Simulation summary

At the hybrid DFT (HSE06) level, a nanosheet of PtSe₂ shows a calculated largest Eg near the Fermi energy of 1.998 eV and a calculated HOMO-LUMO gap of 1.998 eV.

At the DFT (PBE) level, the neutral S vacancy (Vac_S) (site 1 of 8) in NbS₈VW₂ [#156] (36-atom host supercell) shows a density of states within about 0.4 eV of the Fermi energy of 0.322 states/eV per atom, a spin polarization around the Fermi energy of -14.26 %, a total spin magnetic moment of the cell of 2.627 Bohr magnetons and a maximum local spin moment of 0.830 Bohr magnetons.

At the PET-OMAD-S (machine-learned potential) level, the neutral N vacancy (V_N) (site 1 of 3) in HfN₃TiZr [#44] (30-atom supercell, elemental reference states) shows an energy of formation of 3.24 eV.

At the DFT (PBE) level, MoNbPd₂Si₂ (1 0 0) [#31] (slab thickness = 5.6 Å) shows a density of states within about 0.2 eV of the Fermi energy of 0.800 states/eV per atom.

At the PBE+D3(BJ) level, the (110) surface of chalcopyrite MgSiN2 [I-42d] (8.1 Å film) shows a valence band maximum below the vacuum level of 5.39 eV.

At the DFT (LDA) level, the (10-10) surface of Cu2InAlO4 [P-3m1] (13.3 Å film) shows a calculated min. direct gap of 0.713 eV.

At the DFT (LDA) level, CoNi3Al4 [Im-3m] (remark: doubtful) shows a mixing energy relative to CoAl and NiAl in the Pm-3m structure of 17.32 meV atom⁻¹.

At the DFT (PBEsol) level, Ba on the La site (Ba_La) in LaRu₃Si₂ [#191] (1 in every 9 substituted) shows a unit-cell edge length a of 5.896 Å, a unit-cell parameter c of 3.282 Å, a ⟨dNN⟩ (dopant site, 20-fold coordination) of 3.410 Å and a volume change per atom of 0.816 %.

At the DFT (PBEsol) level, Fe₃Ni₂Pt (1 0 0) [#12] (slab thickness = 15.3 Å) shows a specific surface energy of 2.59 J m⁻².

According to DFT (PBE), rock-salt PbS has a longitudinal wave speed cL in a polycrystal of 3.542 km/s, an isotropic aggregate VS of 2.011 km/s and a Debye temperature from elastic constants of 221.4 K. As measured, it has a longitudinal speed of sound of 3.77 km/s (galena), a transverse speed of sound of 1900 m/s (300 K, ultrasonic pulse-echo) and a Debye temperature of 229 K (rock salt, 300 K).

According to DFT (LDA), a nanosheet of BiMnSbTe₄ [#160] (2-layer slab) (remark: doubtful) has a valence band maximum below the vacuum level of 4.54 eV.

At the DFT (PBEsol) level, CdMgS₃SeZn₂ [#8] shows a volume of 22.1 Å^3/atom.

At the DFT (r2SCAN) level, Si on the As site (Si_As) (next to 4 Al) in Al₃As₂GaP₂ [#6] (x_Si = 25%) shows a unit-cell edge length a of 6.790 Å, a unit-cell parameter b of 3.923 Å, a unit-cell parameter c of 6.886 Å, a ⟨dNN⟩ (dopant site, 4-fold coordination) of 2.423 Å and a volume change per atom of 0.231 %.

At the PW91 level, the neutral As vacancy (V_As) in AsCuK₂ [#63] (32-atom host supercell) (remark: doubtful: the moment doesn't fit the electron count, so bands are partly filled on this k-mesh) shows a total spin magnetic moment of the cell of 0.816 Bohr magnetons and a maximum local spin moment of 0.081 Bohr magnetons.

According to DFT (r2SCAN), O₃Sc₂ [#167] has a calculated band gap of 4.79 eV. Experiment gives O3Sc2 (Ia-3) a band gap of 6.0 eV (approximate).

At the EAM (force field) level, 3C-Ag (1 1 1) (slab thickness = 14.0 Å) shows a specific surface energy of 0.62 J m⁻². Measurements on Ag (Fm-3m) find a mean surface energy of 1.14 J/m² (crystal-vapor).

At the MEAM (force field) level, fcc Cu (0 0 1) (slab thickness = 8.9 Å) shows a specific surface energy of 1.37 J m⁻². When Cu (Fm-3m) is measured, the mean surface energy is 1.7 J/m² (approximate, solid-vapour).

At the DFT (PBEsol) level, Co₂PSbZr₂ (11-20) [#160] (slab thickness = 4.2 Å) (remark: doubtful: it includes the strain energy of another functional's geometry) shows a specific surface energy of 1.99 J m⁻².

At the DFT (PBEsol) level, the neutral Mn vacancy (V_Mn) in 4H-BaMnO₃ (40-atom host supercell) (remark: not the ground state) shows a total spin magnetic moment of the cell of 17 Bohr magnetons and a maximum local spin moment of 2.108 Bohr magnetons.

At the rigid-ion Morse (force field) level, BaO₁₂Sn₄Sr₃ [#229] shows a Voigt–Reuss–Hill shear modulus of 91.07 GPa, a Hill Young's modulus EH of 228.4 GPa, a highest Γ-point phonon frequency of the simulation cell of 790.3 cm^-1, a Voigt-Reuss-Hill Poisson ratio ν_VRH of 0.254, a longitudinal wave speed cL in a polycrystal of 6.513 km/s and an isotropic aggregate VS of 3.740 km/s.

According to DFT (PBEsol), Ru2RhCoAl4 [Cmmm] has a density of states within about 0.4 eV of the Fermi energy of 0.489 states/eV per atom.

At the PBEsol+D3(BJ) level, Mg₂O₃Zn (0 1 0) [#71] (slab thickness = 4.3 Å) shows an electron affinity χ of 2.48 eV.

According to PBE+U, a neutral O vacancy (site 4 of 4) in BaSrTi2O6 [P4mm] (30-atom cell) has a total spin magnetic moment of the cell of 2 Bohr magnetons and a maximum local spin moment of 0.430 Bohr magnetons.

According to PBE0@PBE, a neutral Si interstitial in PbSi4C5 [I-4] (30-atom cell) (remark: doubtful) has a calculated largest Eg near the Fermi energy of 1.073 eV and a calculated HOMO-LUMO gap of 1.073 eV.

At the DFT (r2SCAN) level, chalcopyrite AgGaS₂ (1 1 0) [#122] (slab thickness = 18.0 Å) shows an electron affinity χ of 4.27 eV.

According to DFT (PBEsol), Ti on the Hf site (Ti_Hf) in HfN₄NbTa₂ [#187] (1 in every 4 substituted) has a density of states within about 0.4 eV of the Fermi energy of 0.255 states/eV per atom.

At the rVV10 level, 3R-MoTe₂ shows a unit-cell edge length a of 3.605 Å, a unit-cell parameter c of 21.32 Å, a density ρ of 7.293 g/cm3, a mean nearest-neighbour distance of 2.765 Å and an average spacing between adjacent layers of 7.106 Å. Experimentally, MoTe2 (P63/mmc) has a density of 7.7 g/cm³.

According to DFT (PBEsol), Al₂GaInSb₄ [#8] has a hole conductivity effective mass (directional harmonic mean) of 0.078 mₑ, a Voigt–Reuss–Hill shear modulus of 26.94 GPa, a Hill Young's modulus EH of 68.60 GPa, a Voigt-Reuss-Hill Poisson ratio ν_VRH of 0.273 and an empirically estimated Vickers hardness of 4.067 GPa.

At the DFT (r2SCAN) level, a (110) film of TaC (about 8 Å thick) shows a work function of 4.17 eV.

According to PET-OMat-S (machine-learned potential), the neutral Li vacancy (V_Li) (site 1 of 2) in Li₂NbO₆Ta [#146] (40-atom supercell, elemental reference states) has an energy of formation of 4.14 eV.

At the DFT (r2SCAN) level, the (11-20) surface of InGa2AlSb4 [R3m] (8.8 Å film) shows an electron affinity χ of 3.89 eV.

At the DFT (PBEsol) level, the neutral Zn vacancy (V_Zn) (next to 1 Se and 3 Te) in SeTeZn₂ [#160] (28-atom host supercell) (remark: doubtful: the moment doesn't fit the electron count, so bands are partly filled on this k-mesh) shows a total spin magnetic moment of the cell of 0.706 Bohr magnetons and a maximum local spin moment of 0.092 Bohr magnetons.